DFT results

When a Ga atom (bonded to 4 O; 3.33 Å from the defect) at interstitial H (charge -1; as H on metal; nearest metals Zn at 1.7 Å, In at 1.8 Å, In at 2.8 Å, Ga at 3.3 Å and Zn at 3.5 Å) in a-InGaZnO$_{4}$ cooled at a rate of 3 × 10¹² K/s is calculated with LAK on r2SCAN geometries (remark: such values missed their lab check; a learned potential made the glass; usually not the lowest form at this charge), the ⁷¹Ga QCC (C_Q) is 17.0 MHz.